Computed values

The Cl_O-Ta_Zr complex in monoclinic ZrO2 in P21/c, no. 14 (charge -1, spin 1/2, on the O site with 3 Zr at a mean 2.09 Å, about C1 symmetry, nucleus: Zr with 6 O at 2.03 to 2.26 Å and 1 Cl at 2.60 Å, 3.64 Å from the atom with the most spin) was studied in PBEsol on HSE06 geometries (remark: hardly checked against measurements for such a metal; this charge is never the stable one; the isotropic part lacks core polarization), where its axial ⁹¹Zr hyperfine coupling b (A∥ = a + 2b) equals -0.89 MHz.
Within r2SCAN on HSE06 geometries, the F_O-F_O complex in ordered Hf0.5Zr0.5O2 in Pc, no. 7 (polar orthorhombic phase, Hf and Zr in alternate (001) planes, charge +1, spin 1/2, on the O site with 1 Hf and 2 Zr at a mean 2.11 Å and the O site with 2 Hf and 1 Zr at a mean 2.11 Å, about C1 symmetry, nucleus: Zr with 5 O at 2.13 to 2.22 Å and 2 F at 2.18 to 2.33 Å, with the most spin) (remark: hardly checked against measurements for such a metal; this charge is never the stable one; the orbital term is left out, and may be large; the isotropic part lacks core polarization; in a test radical the isotropic part was over 25% off the all-electron value) is found to have an axial ⁹¹Zr hyperfine coupling b (A∥ = a + 2b) of -18.6 MHz.